Calculated properties

When the Ga(Si)–Be(Si) complex in 4H-SiC (P63mc) (4H polytype, charge 0, spin 1/2, on the hexagonal site of Si and the hexagonal site of Si, about C1 symmetry, nucleus: C with 4 Si at 1.87 to 1.91 Å, 3.06 Å from the atom with the most spin) is calculated with r2SCAN on HSE06 geometries (remark: not fully relaxed; probably depends on the cell's size), the net spin on the atom (in its Voronoi cell) is 0.051 electrons. We ran DD-PBE0 on HSE06 geometries on the Zr(Hf)–N(O) complex in monoclinic HfO2 (charge 0, spin 1/2, on the O site with 3 Hf at a mean 2.08 Å, about C1 symmetry, nucleus: Hf with 6 O at 2.04 to 2.23 Å and 1 N at 2.10 Å, 2.1 Å from the atom with the most spin) (remark: this charge is never the stable one) and found that its net spin on the atom (in its Voronoi cell) is -0.002 electrons. We ran HSE06 hybrid DFT on the C(Ge)–Bi(Ge) complex in diamond-cubic Ge (at the measured lattice, charge 0, spin 1/2, about C3v symmetry, nucleus: Bi with 1 C at 2.56 Å and 3 Ge at 2.71 to 2.72 Å, part of the defect, 2.56 Å from the atom with the most spin) and found that its net spin on the atom (in its Voronoi cell) is 0.058 electrons, its net s spin on the atom (in its PAW sphere) is 0.064 electrons, its net p spin on the atom (in its PAW sphere) is -0.024 electrons and its net d spin on the atom (in its PAW sphere) is 0.007 electrons. When the H(i)–Zr(Al) complex in corundum (Al2O3) (charge -2, spin 1, about C3 symmetry, nucleus: Zr with 1 H at 1.78 Å and 6 O at 2.15 to 2.26 Å, part of the defect and with the most spin) is calculated with HSE06 hybrid DFT, the net spin on the atom (in its Voronoi cell) is 1.209 electrons, the net s spin on the atom (in its PAW sphere) is 0.088 electrons, the net p spin on the atom (in its PAW sphere) is -0.002 electrons, the net d spin on the atom (in its PAW sphere) is 0.945 electrons and the net f spin on the atom (in its PAW sphere) is 0.001 electrons. We ran DD-PBE0 on HSE06 geometries on the Ta(Zr)–Si(Zr) complex in monoclinic ZrO2 (P21/c) (charge 0, spin 1/2, about C1 symmetry, nucleus: Ta with 7 O at 1.95 to 2.27 Å, part of the defect, 3.74 Å from the atom with the most spin) (remark: this charge is never the stable one) and found that its net spin on the atom (in its Voronoi cell) is 0.010 electrons. When the Sr(La)–Al(La) complex in A-type La2O3 (charge 0, spin 1/2, about C1 symmetry, nucleus: La with 7 O at 2.35 to 2.76 Å, 2.75 Å from the atom with the most spin) is calculated with HSE06 hybrid DFT (remark: a lower, rearranged state exists), the net spin on the atom (in its Voronoi cell) is -0.006 electrons, the net p spin on the atom (in its PAW sphere) is -0.001 electrons, the net d spin on the atom (in its PAW sphere) is -0.003 electrons and the net f spin on the atom (in its PAW sphere) is -0.001 electrons. We ran r2SCAN on HSE06 geometries on the Ti(Hf)–B(Si) complex in zircon-type HfSiO4 (charge 0, spin 1/2, about Cs symmetry, nucleus: Si with 4 O at 1.61 to 1.63 Å, 3.87 Å from the atom with the most spin) (remark: a lower, rearranged state exists) and found that its net spin on the atom (in its Voronoi cell) is 0.000 electrons. We ran HSE06 hybrid DFT on the Ga(Si)–Ga(Si) complex in zinc-blende Si0.5Ge0.5 (an ordered alloy, charge -1, spin 1/2, about C2v symmetry, nucleus: Si with 4 Ge at 2.40 Å, 6.05 Å from the atom with the most spin, mean of 2 alike) (remark: the cell is far too small for this state) and found that its net spin on the atom (in its Voronoi cell) is 0.025 electrons, its net s spin on the atom (in its PAW sphere) is 0.001 electrons, its net p spin on the atom (in its PAW sphere) is 0.010 electrons and its net d spin on the atom (in its PAW sphere) is 0.001 electrons.